{"compound": "rutile (titanium dioxide)", "system": "Mn atom occupying a Ti lattice site, charge -1, spin 2, about D2h symmetry, nucleus: Ti with 6 O at 1.89 to 2.00 Å, 2.9 Å from the atom with the most spin, mean of 2 alike", "method": "r2SCAN on HSE06 geometries", "remark": "not checked against measurements", "e²qQ/h of ⁴⁷Ti [MHz]": -20.7}